DFT results

Calculations on PdPtNi2 (P4/mmm) with DFT-PBEsol yield a K0 of 230 GPa.
With MACE-MPA-0 (machine-learned potential), we obtain for Mg3La3Sc3Cd2In (Imm2) a K0 of 48 GPa.